DFT results

When bis(ethylcyclopentadienyl)ruthenium adsorbed on a full inhibitor layer of trimethoxy(propyl)silane (bound by Si(nPr)(OMe)3 + H* → SiC5H13O2* + CH4O; 2.8 per nm²) on OH-terminated amorphous SiO₂ (4.1 OH nm⁻²) (1.45 nm² periodic slab model) is calculated with HSE06-D3(BJ)//r²SCAN+rVV10 (remark: not checked against measurements; one patch of a glass that a learned potential made; the slab has a lower form), the molecular adsorption energy (negative if bound) is -0.66 eV.
We ran optB88-vdW//r²SCAN+rVV10 on MoOF4 adsorbed on bare W(110) (1.13 nm² cell) (remark: not checked against measurements; the adsorbed molecule has a nearly broken bond) and found that its molecular adsorption energy (negative if bound) is -3.60 eV.
When tetrakis(dimethylamido)hafnium adsorbed on a full inhibitor layer of 2,2,6,6-tetramethyl-3,5-heptanedione (enol) (bound by Hthd → C11H19O2* + ½ H2; 1.3 per nm²), less one molecule per cell, on bare Cu(111) (1.48 nm² cell) is calculated with r²SCAN+rVV10 (remark: not checked against measurements), the molecular adsorption energy (negative if bound) is -1.92 eV.
We ran HSE06-D3(BJ)//r²SCAN+rVV10 on H2 adsorbed on a full inhibitor layer of acetic acid (bound by AcOH + OH* → C2H3O2* + H2O; 6.7 per nm²) on amorphous HfO2 with 6.7 OH per nm² (1.19 nm² cell) (remark: r2SCAN+rVV10 missed its lab check on layers' densities and losses; one patch of a glass that a learned potential made) and found that its molecular adsorption energy (negative if bound) is -0.11 eV.
When MoO2Cl2 adsorbed on a full inhibitor layer of acetic acid (bound by AcOH + OH* → C2H3O2* + H2O; 5.7 per nm²) on wurtzite-type CoO(0001) surface with a bridging OH coverage of 5.7 nm⁻² (model of the native oxide of Co) (1.40 nm² periodic slab model) is calculated with rev-vdW-DF2//r²SCAN+rVV10 (remark: not checked against measurements; its electronic state is in doubt; this method nearly closes the oxide's gap), the molecular adsorption energy (negative if bound) is -0.37 eV.
When ethanol adsorbed on pristine TiN(100) (1.16 nm² periodic slab model) is calculated with RPBE//r²SCAN+rVV10 (remark: not checked against measurements), the molecular adsorption energy (negative if bound) is -0.06 eV.
When tetrakis(dimethylamido)hafnium adsorbed on a full inhibitor layer of butanoic acid (bound by nPrCOOH → C4H7O2* + ½ H2; 6.3 per nm²) on bare Ru(0001) slab (1.57 nm² periodic slab model) is calculated with rev-vdW-DF2//r²SCAN+rVV10 (remark: not checked against measurements), the molecular adsorption energy (negative if bound) is -0.48 eV.
When MoOF4 adsorbed on a full inhibitor layer of (dimethylamino)trimethylsilane (bound by SiMe3(NMe2) + H* → SiC3H9* + C2H7N; 2.7 per nm²), less one molecule per cell, on OH-terminated amorphous Al₂O₃ (7.2 OH nm⁻²) (1.11 nm² periodic slab model) is calculated with HSE06-D3(BJ)//r²SCAN+rVV10 (remark: not checked against measurements; one patch of a glass that a learned potential made; the slab has a lower form), the molecular adsorption energy (negative if bound) is -1.47 eV.